First-principles data

At the HSE06 level, the titanium interstitial (Ti_i) in rhombohedral NbLiO3 (R3c) (remark: the guest may have taken a host atom's site; this charge state isn't settled) shows a shortest Ti–O separation, defect charge +4 of 1.89 angstrom and a shortest Ti–O separation, defect charge +3 of 1.95 angstrom. At the HSE06 level, the titanium interstitial (Ti_i) in monoclinic ZrO2 shows a shortest Ti–O separation, defect charge +4 of 1.81 angstrom, a shortest Ti–O separation, defect charge +3 of 1.92 angstrom, a shortest Ti–O separation, defect charge +2 of 1.92 angstrom, a shortest Ti–O separation, defect charge +1 of 2.02 angstrom, a shortest Ti–O separation, defect charge 0 of 2.01 angstrom and a shortest Ti–O separation, defect charge -1 of 2.03 angstrom. According to HSE06, Ti on Mg's site in MgO (Fm-3m) has a shortest Ti–O separation, defect charge +2 of 1.98 angstrom, an off-centre displacement of the Ti atom at charge +2 of 0.00 angstrom, a shortest Ti–O separation, defect charge +1 of 2.01 angstrom, an off-centre displacement of the Ti atom at charge +1 of 0.00 angstrom, a shortest Ti–O separation, defect charge 0 of 2.15 angstrom and an off-centre displacement of the Ti atom at charge 0 of 0.00 angstrom. According to HSE06, interstitial Ti in B-Ta2O5 (C2/c) (remark: this charge state isn't settled) has a shortest Ti–O separation, defect charge -2 of 2.03 angstrom.